Computed values

[rev-vdW-DF2] Mg₄IrPtSi₂ in P-6m2: formation enthalpy = -0.61 eV per atom
[PET-MAD-S 1.6 (machine-learned potential)] RhCu₂Al₃ in P-3m1: average volume per atom = 13.0 Å^3/atom
[vdW-DF2] TaMoSe₃Te in P3m1: density of electronic states g(E) within roughly 0.2 eV on either side of the Fermi level = 0.575 states/eV per atom
[GGA-PBEsol] Y₃PdAg₂ in P4/mmm: lowest ω_opt(Γ) (< 0 if imaginary) = 59.79 1/cm